We ran r2SCAN on Au<sub>4</sub>BiSb<sub>3</sub> (space group #221) and found that its electrons per atom (filled shells, Au 5d) is 9.6, its band centre from the Fermi level (filled shells, Au 5d) is -4.81 eV, its electrons per atom (filled shells, Bi 6s) is 1.9, its band centre from the Fermi level (filled shells, Bi 6s) is -11.16 eV, its electrons per atom (filled shells, Bi 6p) is 3.2 and its band centre from the Fermi level (filled shells, Bi 6p) is -3.49 eV.
When Sr<sub>3</sub>Mn<sub>2</sub>NbO<sub>9</sub> (space group #164) is calculated with r²SCAN+U, the electrons per atom (filled shells, Mn 3d) is 4.8, the band centre from the valence band top (filled shells, Mn 3d) is -4.60 eV, the electrons per atom (filled shells, Nb 4d) is 2.6, the band centre from the valence band top (filled shells, Nb 4d) is -5.18 eV, the electrons per atom (filled shells, O 2p) is 5.1 and the band centre from the valence band top (filled shells, O 2p) is -3.52 eV.
When La<sub>2</sub>CuInS<sub>5</sub> (space group #36) is calculated with r2SCAN, the electrons per atom (filled shells, La 5d) is 1.7, the electrons per atom (filled shells, La 4f) is 0.2, the band centre from the valence band top (filled shells, La 4f) is -2.38 eV, the electrons per atom (filled shells, Cu 3d) is 9.7, the band centre from the valence band top (filled shells, Cu 3d) is -1.94 eV and the electrons per atom (filled shells, In 5s) is 0.9.
When Ti<sub>6</sub>P<sub>2</sub>O (space group #12) is calculated with r2SCAN, the electrons per atom (filled shells, Ti 3d) is 3.0, the band centre from the Fermi level (filled shells, Ti 3d) is -1.78 eV, the electrons per atom (filled shells, P 3p) is 3.8, the band centre from the Fermi level (filled shells, P 3p) is -4.48 eV, the electrons per atom (filled shells, O 2p) is 4.9 and the band centre from the Fermi level (filled shells, O 2p) is -7.49 eV.
We ran r²SCAN+rVV10 on C<sub>15</sub>H<sub>11</sub>NO<sub>2</sub>S<sub>6</sub> (space group #2) and found that its electrons per atom (filled shells, C 2p) is 2.5, its band centre from the valence band top (filled shells, C 2p) is -6.46 eV, its electrons per atom (filled shells, H 1s) is 0.6, its band centre from the valence band top (filled shells, H 1s) is -7.01 eV, its electrons per atom (filled shells, O 2p) is 4.0 and its band centre from the valence band top (filled shells, O 2p) is -6.12 eV.
When Ra2InO3Br (space group P4/nmm) is calculated with r2SCAN, the electrons per atom (filled shells, Br 4p) is 5.7 and the band centre from the valence band top (filled shells, Br 4p) is -1.88 eV.
When LaInTeO<sub>6</sub> (space group #163) is calculated with r2SCAN, the electrons per atom (filled shells, In 5p) is 0.7, the band centre from the valence band top (filled shells, In 5p) is -2.89 eV, the electrons per atom (filled shells, Te 5s) is 0.7, the band centre from the valence band top (filled shells, Te 5s) is -8.71 eV, the electrons per atom (filled shells, Te 5p) is 1.2 and the band centre from the valence band top (filled shells, Te 5p) is -4.73 eV.
We ran r2SCAN on Ti10NiSb5 (space group I422) and found that its electrons per atom (filled shells, Sb 5p) is 3.8 and its band centre from the Fermi level (filled shells, Sb 5p) is -3.93 eV.
When Cm(NO<sub>3</sub>)(SO<sub>4</sub>)·3H<sub>2</sub>O (space group #11) is calculated with r²SCAN+rVV10, the electrons per atom (filled shells, Cm 5f) is 7.1, the band centre from the valence band top (filled shells, Cm 5f) is -0.42 eV, the electrons per atom (filled shells, S 3p) is 1.2, the band centre from the valence band top (filled shells, S 3p) is -6.34 eV, the electrons per atom (filled shells, O 2p) is 4.8 and the band centre from the valence band top (filled shells, O 2p) is -3.50 eV.
When Ba<sub>3</sub>Zn<sub>5</sub>Sc<sub>2</sub>O<sub>11</sub> (space group #216) is calculated with r2SCAN, the electrons per atom (filled shells, Ba 5p) is 5.9, the band centre from the valence band top (filled shells, Ba 5p) is -11.31 eV, the electrons per atom (filled shells, Zn 3d) is 9.9, the band centre from the valence band top (filled shells, Zn 3d) is -4.65 eV, the electrons per atom (filled shells, Sc 3d) is 1.2 and the band centre from the valence band top (filled shells, Sc 3d) is -2.26 eV.
We ran r²SCAN+U on CuZnSnO4 (space group Imma) and found that its electrons per atom (filled shells, Sn 5p) is 0.9, its band centre from the valence band top (filled shells, Sn 5p) is -4.55 eV, its electrons per atom (filled shells, O 2p) is 5.2 and its band centre from the valence band top (filled shells, O 2p) is -3.17 eV.
We ran r2SCAN on La<sub>4</sub>PdSn<sub>3</sub> (space group #25) and found that its electrons per atom (filled shells, Sn 5s) is 1.3, its band centre from the Fermi level (filled shells, Sn 5s) is -7.20 eV, its electrons per atom (filled shells, Sn 5p) is 2.8 and its band centre from the Fermi level (filled shells, Sn 5p) is -1.93 eV.
We ran r2SCAN on CaAl11 (space group I41/amd) and found that its electrons per atom (filled shells, Al 3p) is 2.1 and its band centre from the Fermi level (filled shells, Al 3p) is -4.14 eV.
We ran r²SCAN+rVV10 on Ta3SeI3Br4 (space group P3m1) and found that its electrons per atom (filled shells, Br 4p) is 5.2 and its band centre from the valence band top (filled shells, Br 4p) is -4.19 eV.
When CuAu<sub>2</sub>Zn (space group #119) is calculated with r2SCAN, the electrons per atom (filled shells, Cu 3d) is 9.8, the band centre from the Fermi level (filled shells, Cu 3d) is -2.65 eV, the electrons per atom (filled shells, Au 5d) is 9.8, the band centre from the Fermi level (filled shells, Au 5d) is -4.96 eV, the electrons per atom (filled shells, Zn 3d) is 10 and the band centre from the Fermi level (filled shells, Zn 3d) is -7.76 eV.
When Y2NiAs (space group Amm2) is calculated with r2SCAN, the electrons per atom (filled shells, As 4p) is 4.0 and the band centre from the Fermi level (filled shells, As 4p) is -3.69 eV.
When LaNi<sub>2</sub>SnSb (space group #129) is calculated with r2SCAN, the electrons per atom (filled shells, Sn 5s) is 1.4, the band centre from the Fermi level (filled shells, Sn 5s) is -7.73 eV, the electrons per atom (filled shells, Sn 5p) is 3.0, the band centre from the Fermi level (filled shells, Sn 5p) is -2.68 eV, the electrons per atom (filled shells, Sb 5s) is 1.6 and the band centre from the Fermi level (filled shells, Sb 5s) is -9.96 eV.
When La<sub>5</sub>Sb<sub>3</sub> (space group #193) is calculated with r²SCAN+rVV10, the electrons per atom (filled shells, La 5d) is 2.2, the band centre from the Fermi level (filled shells, La 5d) is -1.69 eV, the electrons per atom (filled shells, La 4f) is 0.1, the band centre from the Fermi level (filled shells, La 4f) is -1.62 eV, the electrons per atom (filled shells, Sb 5s) is 1.5 and the band centre from the Fermi level (filled shells, Sb 5s) is -9.29 eV.
When Bi<sub>2</sub>Te<sub>3</sub> (space group #62) is calculated with r²SCAN+rVV10, the electrons per atom (filled shells, Bi 6s) is 2.0, the band centre from the valence band top (filled shells, Bi 6s) is -10.85 eV, the electrons per atom (filled shells, Bi 6p) is 2.6, the electrons per atom (filled shells, Te 5s) is 1.9, the band centre from the valence band top (filled shells, Te 5s) is -10.66 eV and the electrons per atom (filled shells, Te 5p) is 4.3.
When Sc<sub>2</sub>HfIr<sub>9</sub> (space group #123) is calculated with r2SCAN, the electrons per atom (filled shells, Sc 3d) is 2.0, the band centre from the Fermi level (filled shells, Sc 3d) is -2.76 eV, the electrons per atom (filled shells, Hf 5d) is 3.1, the band centre from the Fermi level (filled shells, Hf 5d) is -3.44 eV, the electrons per atom (filled shells, Ir 5d) is 7.9 and the band centre from the Fermi level (filled shells, Ir 5d) is -2.98 eV.
When CaCuAl<sub>6</sub> (space group #123) is calculated with r2SCAN, the electrons per atom (filled shells, Cu 3d) is 9.7, the band centre from the Fermi level (filled shells, Cu 3d) is -4.47 eV, the electrons per atom (filled shells, Al 3p) is 2.4 and the band centre from the Fermi level (filled shells, Al 3p) is -3.44 eV.
When Pt2In2Ga (space group Immm) is calculated with r2SCAN, the electrons per atom (filled shells, Pt 5d) is 9.0, the band centre from the Fermi level (filled shells, Pt 5d) is -4.02 eV, the electrons per atom (filled shells, In 5s) is 1.1, the band centre from the Fermi level (filled shells, In 5s) is -5.96 eV, the electrons per atom (filled shells, In 5p) is 2.0 and the band centre from the Fermi level (filled shells, In 5p) is -4.16 eV.
When Heusler Au<sub>2</sub>ZrIn (space group #225) is calculated with r2SCAN, the electrons per atom (filled shells, Au 5d) is 9.6, the band centre from the Fermi level (filled shells, Au 5d) is -5.51 eV, the electrons per atom (filled shells, Zr 4d) is 3.1, the band centre from the Fermi level (filled shells, Zr 4d) is -3.04 eV, the electrons per atom (filled shells, In 5s) is 1.2 and the band centre from the Fermi level (filled shells, In 5s) is -6.85 eV.
When Sc2TaCo5B2 (space group P4/mbm) is calculated with r2SCAN, the electrons per atom (filled shells, Sc 3d) is 1.9, the band centre from the Fermi level (filled shells, Sc 3d) is -2.56 eV, the electrons per atom (filled shells, Ta 5d) is 4.0, the band centre from the Fermi level (filled shells, Ta 5d) is -3.01 eV, the electrons per atom (filled shells, Co 3d) is 7.8 and the band centre from the Fermi level (filled shells, Co 3d) is -2.39 eV.
We ran r2SCAN on Ti3VGa2C2 (space group P3m1) and found that its electrons per atom (filled shells, Ti 3d) is 2.8, its band centre from the Fermi level (filled shells, Ti 3d) is -2.39 eV, its electrons per atom (filled shells, V 3d) is 3.8, its band centre from the Fermi level (filled shells, V 3d) is -2.44 eV, its electrons per atom (filled shells, Ga 4s) is 1.2 and its band centre from the Fermi level (filled shells, Ga 4s) is -6.03 eV.
When NiSnF<sub>4</sub> (space group #2) is calculated with r²SCAN+U, the electrons per atom (filled shells, F 2p) is 5.7 and the band centre from the valence band top (filled shells, F 2p) is -4.36 eV.
When La<sub>2</sub>CuIn (space group #225) is calculated with r2SCAN, the electrons per atom (filled shells, In 5s) is 1.2, the band centre from the Fermi level (filled shells, In 5s) is -5.41 eV, the electrons per atom (filled shells, In 5p) is 2.3 and the band centre from the Fermi level (filled shells, In 5p) is -1.26 eV.
We ran r2SCAN on La<sub>2</sub>NiPt<sub>3</sub>Zn<sub>4</sub> (space group #115) and found that its electrons per atom (filled shells, La 5d) is 2.3, its band centre from the Fermi level (filled shells, La 5d) is -2.88 eV, its electrons per atom (filled shells, La 4f) is 0.2, its band centre from the Fermi level (filled shells, La 4f) is -2.20 eV, its electrons per atom (filled shells, Ni 3d) is 9.0 and its band centre from the Fermi level (filled shells, Ni 3d) is -1.56 eV.
We ran r²SCAN+U on orthorhombic LaTiO3 (space group Pnma) and found that its electrons per atom (filled shells, La 5d) is 1.2, its band centre from the valence band top (filled shells, La 5d) is -5.36 eV, its electrons per atom (filled shells, La 4f) is 0.2, its band centre from the valence band top (filled shells, La 4f) is -4.20 eV, its electrons per atom (filled shells, Ti 3d) is 2.1 and its band centre from the valence band top (filled shells, Ti 3d) is -3.61 eV.
We ran r2SCAN on BaNi<sub>2</sub>Ga<sub>2</sub> (space group #14) and found that its electrons per atom (filled shells, Ga 4p) is 2.5 and its band centre from the Fermi level (filled shells, Ga 4p) is -2.48 eV.
When Ho<sub>3</sub>Co<sub>2</sub>Ge<sub>3</sub> (space group #63) is calculated with r2SCAN, the electrons per atom (filled shells, Ge 4p) is 3.1 and the band centre from the Fermi level (filled shells, Ge 4p) is -2.85 eV.
When MgHfPt (space group Pnma) is calculated with r2SCAN, the electrons per atom (filled shells, Hf 5d) is 3.3, the band centre from the Fermi level (filled shells, Hf 5d) is -2.62 eV, the electrons per atom (filled shells, Pt 5d) is 8.9 and the band centre from the Fermi level (filled shells, Pt 5d) is -4.06 eV.